Computed values

At the PBEsol level, a two-dimensional (2D) nanosheet of Ga6TeSe2S3 (remark: doubtful) shows an electron affinity χ of 4.17 eV. According to optB88-vdW, Bi2S3 (bismuth(III) sulfide) in R-3m, No. 166 (+1.5% biaxial strain parallel to (0001)) (remark: without LO-TO splitting) has a highest Γ-point phonon frequency of 244 cm-1. At the PBEsol level, Mn3Co3Al2N2 in Pmmm, No. 47 (cell parameters taken from Mn3Co3Ga2N2) shows a magnetic moment per atom of 0.15 Bohr magnetons per atom. At the PBEsol level, BaSrTi2O6 in Pm (at 6 GPa) (remark: doubtful: the cell may not be fully relaxed) shows a unit-cell edge length a of 3.898 Å, a b of 3.896 Å, a lattice constant c of 7.789 Å, an average nearest-neighbor distance of 2.076 Å, a d_min(Sr–first shell) of 2.673 Å and a maximum distance from Sr to its first-shell neighbors of 2.783 Å. According to LDA, Mg3H4O5 in P-3m1, No. 164 has a theoretical band gap Eg of 4.03 eV. At the PBEsol level, Pb2SnTiO6 in Amm2, No. 38 shows a unit-cell edge length a of 3.995 Å, a b of 7.966 Å, a lattice constant c of 8.235 Å, a density of 8.579 g/cm³, an average nearest-neighbor distance of 2.045 Å and a d_min(Ti–first shell) of 1.791 Å. At the PBE level, InVCSn in P3m1, No. 156 shows a unit-cell edge length a of 3.486 Å, a lattice constant c of 7.593 Å, a density of 6.160 g/cm³, an average nearest-neighbor distance of 2.159 Å, a d_min(Sn–first shell) of 2.874 Å and a maximum distance from Sn to its first-shell neighbors of 2.896 Å. According to rev-vdW-DF2, TaNbN2 in P-6m2, No. 187 (biaxially strained by +3% in the (0001) plane, cell otherwise fixed) has an average DOS within approximately ±0.2 eV of the Fermi level of 0.215 states/eV per atom and a mean Fermi velocity ⟨vF⟩ of 4.602 10⁵ m/s. At the PBEsol+D3 level, K4CdP2 in R-3m, No. 166 (remark: doubtful: it includes the strain energy of another functional's geometry) shows an enthalpy of formation of -0.34 eV atom⁻¹. According to HSE06@PBE, AlB3N3As in Imm2 (on the lattice of AlB3N3P) has a theoretical lowest direct bandgap of 2.942 eV. At the PBEsol level, BaAl2SnO6 in R32, No. 155 (at 4.5 gigapascals) (remark: doubtful: the gap is so narrow that the bands may be inverted) shows a harmonic average of the effective mass of holes over crystal directions of 0.977 m0. At the rev-vdW-DF2 level, CsScCl4 in P42/nmc shows a harmonic average of the effective mass of holes over crystal directions of 2.009 m0.